The (100) face of ordered GaAs0.4Sb0.6 (#44) (8.4 Å film) was studied in PBEsol, where its surface energy per unit area equals 0.6 J/m2.
The (100) surface of Pb2SSe (P4/nmm) (8.5 Å film) was studied in PET-OMat-S (machine-learned potential), where its surface energy per unit area equals 0.2 J/m2.
The (11-20) face of AsCe2N (#166) (5.6 Å film) was studied in r²SCAN, where its surface energy per unit area equals 1.3 J/m2.
Within r²SCAN, the (110) face of Hf2Ni3Si4 (#64) (4.8 Å film) is found to have a surface energy per unit area of 2.0 J/m2.
Within PBE, the (10-10) face of N6NbTa5 (#189) (13.5 Å film) (remark: doubtful: it includes the strain energy of another functional's geometry) is found to have a surface energy per unit area of 3.2 J/m2.
Within optB88-vdW, the (010) face of orthorhombic platinum monosilicide (#62) (5.4 Å film) (remark: doubtful: it includes the strain energy of another functional's geometry) is found to have a surface energy per unit area of 1.6 J/m2.
Within r²SCAN, the (11-20) face of MoNaO2 (#166) (5.6 Å film) is found to have a surface energy per unit area of 0.9 J/m2.
The (010) face of yttrium orthoniobate (YNbO4) (#13) (10.8 Å film) was studied in r²SCAN (remark: doubtful: it includes the strain energy of another functional's geometry), where its surface energy per unit area equals 1.5 J/m2.
The (100) surface of Sr2HfTiO6 (I4/m) (5.6 Å film) was studied in PBE (remark: doubtful: it includes the strain energy of another functional's geometry), where its surface energy per unit area equals 1.0 J/m2.
The (010) surface of TiNbSi2 (Immm) (6.7 Å film) was studied in rev-vdW-DF2 (remark: doubtful: it includes the strain energy of another functional's geometry), where its surface energy per unit area equals 1.6 J/m2.
Within PBE, the (010) face of IrSi2Ti (#11) (4.0 Å film) (remark: doubtful: it includes the strain energy of another functional's geometry) is found to have a surface energy per unit area of 1.4 J/m2.
Within PET-OMat-S (machine-learned potential), the (100) face of Ag2CuSn (#31) (9.5 Å film) is found to have a surface energy per unit area of 0.6 J/m2.
Within LDA, the (10-10) face of 2H-aluminium nitride (10.8 Å film) (remark: doubtful: it includes the strain energy of another functional's geometry) is found to have a surface energy per unit area of 2.6 J/m2.
Within MACE-MPA-0 (machine-learned potential), the (100) face of D022 Ga3Nb (5.7 Å film) is found to have a surface energy per unit area of 1.5 J/m2.
Within PBE, the (110) face of zinc blende gallium(III) nitride (#216) (9.6 Å film) (remark: doubtful: it includes the strain energy of another functional's geometry) is found to have a surface energy per unit area of 1.7 J/m2.
The (11-20) face of Bi2NiPd (#164) (8.5 Å film) was studied in MACE-MPA-0 (machine-learned potential), where its surface energy per unit area equals 0.7 J/m2.
Within PBE, the (100) face of Al3AuLa (#107) (4.4 Å film) (remark: doubtful: it includes the strain energy of another functional's geometry) is found to have a surface energy per unit area of 1.2 J/m2.
The (110) surface of B2 NiMn (Pm-3m) (6.1 Å film) was studied in revPBE (remark: doubtful: it includes the strain energy of another functional's geometry), where its surface energy per unit area equals 1.9 J/m2.
The (11-20) surface of InAlAsBi (R3m) (15.6 Å film) was studied in RPBE (remark: doubtful: it includes the strain energy of another functional's geometry), where its surface energy per unit area equals 0.3 J/m2.
The (001) face of elemental iron (Fe) (#225) (10.2 Å film) was studied in PBEsol (remark: doubtful), where its surface energy per unit area equals 3.1 J/m2. Measurements on Fe (phase not stated) find a mean surface energy of 2.1 J/m² (generally measured just below melting point).
The (110) face of N3NbTi2 (#139) (8.6 Å film) was studied in PET-OMat-S (machine-learned potential), where its surface energy per unit area equals 0.9 J/m2.
The (110) face of zircon-type ZrSiO4 (7.1 Å film) was studied in MACE-MPA-0 (machine-learned potential), where its surface energy per unit area equals 1.1 J/m2.
The (100) face of AlAs2Ga2Sb (#119) (6.3 Å film) was studied in PET-OMAD-S (machine-learned potential), where its surface energy per unit area equals 0.6 J/m2.
The (100) face of As2Pd2Sr (#139) (4.4 Å film) was studied in LDA (remark: doubtful: it includes the strain energy of another functional's geometry), where its surface energy per unit area equals 0.9 J/m2.